Calculated properties

Q: What does PBEsol ΔSCF on r2SCAN+rVV10 geometries give for a C atom (in C5H7CuO2; bonded to O and 2 C; one of 2 alike) of the adsorbed product of the step O-H* + Cu(acac)2 → O-Cu(acac)* + Hacac on α-cristobalite SiO2(101) with 4.9 single silanols per nm² (coverage 0.61 per nm²) (remark: not checked against measurements; the product may have lower forms)?
A: The C 1s XPS peak shift in binding energy, referenced to C with 4 bonded H neighbours in CH₄ vapour is 1.98 eV.

Q: What does DD-PBE0 on HSE06 geometries give for Ga on Al's site next to Y on Al's site in alpha-Al2O3 (R-3c) (charge -1, spin 1/2, about C1 symmetry, nucleus: Al with 6 O at 1.70 to 2.05 Å, 3.82 Å from the atom with the most spin) (remark: this charge is never the stable one)?
A: The ²⁷Al C_Q is -13.9 MHz and the local spin population from Voronoi analysis is 0.005 electrons.

Q: What does DFT (r2SCAN) give for vacancy-assisted vanadium migration in titanium nitride Ti₂N (P4₂/mnm) (on the Ti sublattice, in a pair with one Ti vacancy)?
A: The magnetic moment of V in the lowest-energy state is 0 Bohr magnetons, the relaxation volume Ω_rel of the lowest-energy state is -5.8 Å3 and the d_min(V-N) in the lowest-energy configuration is 2.02 angstrom.

Q: What does binary-encounter-Bethe (BEB) theory on G0W0 levels//ωB97X-D3(BJ) give for gaseous MnS (name: manganese monosulfide) (remark: not checked against measurements)?
A: The Maxwellian-averaged ionization rate coefficient at an electron temperature of 2 eV is 9.7e-16 m³/s, the Maxwellian-averaged ionization rate coefficient at an electron temperature of 3 eV is 5.4e-15 m³/s, the Maxwellian-averaged ionization rate coefficient at an electron temperature of 5 eV is 2.4e-14 m³/s and the Maxwellian-averaged ionization rate coefficient at an electron temperature of 10 eV is 9.1e-14 m³/s.

Q: What does r2SCAN+rVV10 give for an O monomer on Nb(110) (remark: this method missed its lab check on barriers)?
A: The E_a for hopping along the fast-diffusion direction is 0.584 eV.

Task: estimate the rev-vdW-DF2 result for interstitial carbon under the surface of ferromagnetic nickel(111) (2.1 C atoms/nm², lowest-energy site within 2.15 Å below the surface).
Answer: maximum host-atom displacement Δr_max 0.21 angstrom and energy penalty for host lattice deformation 0.49 eV

Task: estimate the DFT (PBEsol) result for ZrO₂:Ca,Ta (6.25 and 12.5 cat%, respectively) in the monoclinic P21/c phase (cell and ions relaxed to zero stress, single Zr₂₆Ta₄Ca₂O₆₄ SQS cell) (remark: not checked against measurements).
Answer: ε_∞ (mean) 5.31

Q: What does DD-PBE0 on HSE06 geometries give for W at the Zr position (W_Zr) in monoclinic O₂Zr (charge +1, spin 1/2, about C1 symmetry, nucleus: Zr with 7 O at 2.05 to 2.27 Å, 3.44 Å from the atom with the most spin) (remark: not checked against measurements)?
A: The e²qQ/h (⁹¹Zr) is -25.6 MHz.

Task: estimate the r2SCAN on r2SCAN+rVV10 geometries result for reacted MgCp2 (split into C5H5Mg (on Cu) and C5H5 (on Cu)) on pristine Cu(100) (surface coverage 0.99 nm⁻²) (remark: other products may be lower).
Answer: Φ_(surface+adsorbate) 4.25 eV

Task: estimate the rev-vdW-DF2 result for Ru(cod)(CO)3 adsorbed on Ru(0001) precovered with 1.3 cod per nm² (1.59 nm² cell, cod: 1,5-cyclooctadiene) (remark: an adsorbed state may be short-lived).
Answer: q_ads (Bader) -1.68 e, adsorbate-induced work function change -0.03 eV and highest unscaled harmonic adsorbate frequency ω_max 3042 1/cm

Task: estimate the DFT (r2SCAN) result for N on P's site next to O on P's site in zinc-blende GaP (F-43m) (charge +1, Cs symmetry, local vibrational mode: the 4th highest of 6, shared by the defect's N and O) (remark: may lie within the host's longitudinal optical band).
Answer: harmonic vibrational wavenumber 421 1/cm, harmonic wavenumber after ¹⁴N → ¹⁵N isotopic substitution at the defect N atom 416 1/cm and harmonic vibrational frequency with ¹⁸O substituted for ¹⁶O at the defect O atom 404 1/cm

Task: estimate the r2SCAN+rVV10 result for a wurtzite Al₀.₆₇Sc₀.₃₃N(0001) film sandwiched between two Al(111) electrodes under short-circuit boundary conditions (8 cation planes thick, ordered alloy with zigzag chains of the rarer cation, fcc Al strained to fit the film, abrupt single-domain model, polarized from bottom to top, with one N vacancy in the layer of cation plane 5 from the bottom, one per 55 Å², neutral cell, planes counted from the interface that the polarization points away from) (remark: not checked against measurements; an electrode reconstructed).
Answer: N(E_F) in cation plane 1 0.046 per eV per cation, N(E_F) in cation plane 2 0.0061 per eV per cation, N(E_F) in cation plane 3 0.0026 per eV per cation, N(E_F) in cation plane 4 0.0038 per eV per cation, N(E_F) in cation plane 5 0.020 per eV per cation and N(E_F) in cation plane 6 0.0017 per eV per cation